First-principles data

formula, space group, system, theory, result
TiIrCoAl, "F-43m, no. 216", -, PET-OMat-S (machine-learned potential), average volume per atom 13.6 Å³/atom
Sn2TiS2Se4, "P-3m1, no. 164", -, MS0, calculated bandgap 0.39 eV
Zr6BSi2, "P-62m, no. 189", -, OFR2, calculated bandgap 0.00 eV
CsKS, "P4_2/mmc, no. 131", -, GAM, average volume per atom 42.3 Å³/atom
Cs3CuF6, "P-1, no. 2", 4 GPa, r2SCAN+D3(BJ)-ATM, net magnetization 0.20 μB per atom
Cu2GaBTe4, I-4, +0.5% uniaxial strain along [100], PBEsol, average volume per atom 23.9 Å³/atom
GaAlB2Sb4, "Pmm2, no. 25", "(001) biaxial strain, ε = +2%", HSE06, "calculated lowest direct band-gap energy E_dir 0.488 eV; strain energy Es 8.050 meV per atom; average in-plane normal stress (+ tensile, − compressive) 2.612 GPa"
CoPdCu2N, P4/mmm, "-4.5% biaxial strain in the (001) plane, other dimensions held", PBEsol+DMFT, calculated bandgap 0.00 eV